Crystal & Symmetry & Theory & Mean density of states in a window of roughly ±0.4 eV centred on E_F [states/eV per atom] \\
\hline
Ru2InSn intermetallic & P4/mmm, no. 123 & SG4 & 0.615 \\